Calculated properties

Q: What does DFT (PBEsol) give for Mg3Ni3P4 [No. 215]?
A: The formation enthalpy is -0.4 eV/atom.

Task: estimate the MACE-MPA-0 (machine-learned potential) result for CaCu3O4 [No. 65] (remark: without LO-TO splitting).
Answer: ω_max(Γ) 529 1/cm

Q: What does rev-vdW-DF2 give for Mo2VReS8 [Imm2] (+2.4% biaxial strain in the (010) plane, other dimensions held) (remark: doubtful: the gap is so narrow that the bands may be inverted)?
A: The harmonic average of the effective mass of holes over crystal directions is 0.793 m_0.

Q: What does r2SCAN+SOC give for La4GeSi3 [Pmm2] (+1.5% biaxial strain in the (001) plane)?
A: The electronic density of states near the Fermi level (within about 0.2 eV) is 0.860 states/eV per atom.

Q: What does DFT (PBEsol) give for ordered SrPbSi0.5Ge0.5 [No. 74]?
A: The crystal density is 6.489 g/cm3, the average nearest-neighbour interatomic distance is 3.114 Å, the lattice parameter along the a axis is 6.679 Å, the unit-cell parameter b is 6.682 Å, the lattice parameter c is 15.83 Å and the mean bond length between the Pb site and its 4 nearest neighbours is 3.092 Å.

Task: estimate the MVS result for Hf6AlGaN [F-43m] (on the lattice of Hf6InGaN).
Answer: electronic density of states near the Fermi level (within about 0.2 eV) 0.790 states/eV per atom

Q: What does HSE06 hybrid DFT give for P3Cl14Br [No. 87] (-3% uniaxial deformation along [110])?
A: The calculated E_g (direct) is 2.890 eV.

Q: What does DFT (PBEsol) give for LaY4LuO9 [No. 8]?
A: The V/N is 14 Å3/atom.